## zinc-blende InP, silicon dopant on an indium site complexed with a sulfur dopant on a phosphorus site (SiIn–SP)
DFT-HSE06 results
remark: at or just beyond a band edge in HSE06
(+1/0) CTL above the VBM: 1.35 eV
(+1/0) CTL below the CBM: 0.00 eV

## PrIrIn5(112) surface in P4/mmm, tetragonal, terminated by 2 In over PrIrIn
DFT-r2SCAN results
Δz of surface In (positive away from the slab center): 0.15 Å

## Sr14Al8Ge3(01-12) surface in R-3, rhombohedral, terminated by a half-occupied layer of Sr over Al, from the bulk band edges
DFT-HSE06 results
E_vac − E_CBM: 2.76 eV

## ScTi2(001) surface in Cmcm, orthorhombic, terminated by ScTi2 over ScTi2
DFT-r2SCAN results
vacuum work function: 3.99 eV